First-principles data

bixbyite In2O3 (Ia-3), La on In's site, site 24d at 0.28 0 0.25 by DD-RSH-CAM => luminescence band width at 300 K for capture of an electron by the defect with charge +1 0.67 eV
Cu (R-3m), (01-12) surface, ending in Cu over Cu and Cu and, on the other side, ending in Cu over Cu by DFT (r2SCAN) => γ_avg 1.75 J/m^2, half the trace of the mean surface stress tensor (tensile positive) 1.3 N/m; vs experiment: Cu (Fm-3m): mean surface energy = 1.67 J/m² (near melting point)
In3GaN4 (Cm), neutral vacant indium site, Wyckoff 2a, (x, y, z) = (0.24, 0, 0.91), In-rich chemical potentials by DFT (r2SCAN) => unrelaxed E_form 6.74 eV
L21 Cu2MnAl, dilute Sb solute by DFT (r2SCAN) (remark: it replaces Al; with a chemical potential of -0.54 eV for the replaced atom) => enthalpy of solution from the pure element 0.80 eV
gadolinium titanate (C2/m), (010) surface, terminated by Gd over 2 O by DFT (r2SCAN) => E_surf 1.2 J/m^2
(FexGa1−x)2O3 (x = 0.875) (R-3c), random alloy by r2SCAN+U => formation energy -1.8 eV/atom
Ba2MgIr (R3m) by r2SCAN+rVV10 => E_exf 25.4 meV/Å², exfoliation energy per atom 115 meV atom⁻¹, N(E_F) of the monolayer 0.43 per eV per atom, work function W of the 2D sheet 2.59 eV, monolayer thickness between outermost atomic centers 4.16 Å
Sc2CrB6 (Pbam), (010) surface, terminated by a half-occupied layer of B over a half-occupied layer of B and B by DFT (r2SCAN) => work function φ 4.4 eV